Simulation summary

formula; space group; system; method; heat of formation [eV atom⁻¹]
orthorhombic bismuth selenide bromide (BiSeBr); Pnma, No. 62; -; HSE06+D3; -0.6
triclinic MnMo7C4; P1, No. 1; -; DFT (r2SCAN); -0.1
Re2Ru5B13; P-6m2; -; DFT (r2SCAN); -0.4
NaCuMn3Se4; Pmm2; -; DFT (r2SCAN); -0.9
BaIrGe; P213; -; DFT (PBE); -0.6
pararammelsbergite (nickel diarsenide); -; -; DFT (r2SCAN); -0.3
triclinic Cr3Ag4K2O12; P1, No. 1; no spin; r2SCAN+U; -1.4
tetragonal Ir5OsTi2B; P4/nmm, No. 129; -; DFT (PBE); -0.6
UPS; I4/mmm; -; r2SCAN+rVV10; -1.5
orthorhombic ScZnRbF6; Imma, No. 74; no spin; DFT (r2SCAN); -3.4
tetragonal CrMgN2; I-42d, No. 122; -; r2SCAN+rVV10; -0.8
orthorhombic nickel(III) phosphate (NiPO4); Cmcm, No. 63; -; r2SCAN+rVV10; -1.8
MgC2O4Cl2; C2; -; r2SCAN+rVV10; -1.6
Sr2MgP2; Pnma; -; r2SCAN+rVV10; -1.2
cubic Ag7O8; Pm-3, No. 200; -; DFT (r2SCAN); -0.1
triclinic Hf3As6O19F4; P1, No. 1; -; r2SCAN+rVV10; -2.2
Rh2CuIn; Fm-3m; -; DFT (r2SCAN); -0.2
hexagonal AlLiK2F6; P6_3mc, No. 186; -; r2SCAN0; -3.6
triclinic Fe3Li3Te2O12; P1, No. 1; -; DFT (r2SCAN); -1.6
rhombohedral Cr4LiO2N3; R-3m, No. 166; -; DFT (r2SCAN); -1.5
normal spinel magnesium orthostannate; -; -; DFT (r2SCAN); -2.5
monoclinic Ca2TlAsTe4; Cm, No. 8; -; DFT (r2SCAN); -1.0
triclinic AuTeBr7; P-1, No. 2; -; r2SCAN+rVV10; -0.3
trigonal Y2CI2; P-3m1, No. 164; -; r2SCAN+rVV10; -1.2